{"formula": "tetragonal Cd2PI", "sg": "I-42d, No. 122", "xc": "r2SCAN+rVV10", "formation energy [eV per atom]": -0.35}